Calculated properties

MgSrZn, film with its surfaces parallel to the (001) planes, slab thickness of about 8 Å, indexed in the ordered cell, Sr atoms nearest the surface replaced with Ca | r2SCAN | density of states within about 0.2 eV of the Fermi energy: 0.674 states/eV per atom